Calculated properties

SnS (P2_1/m, monoclinic) was studied in r2SCAN+rVV10, where its mean distance from the Sn site to its 3 nearest neighbours equals 2.671 Å.
K4Sn4As2SbP (Cm, monoclinic) was studied in r²SCAN, where its mean distance from the Sn site to its 3 nearest neighbours equals 2.756 Å.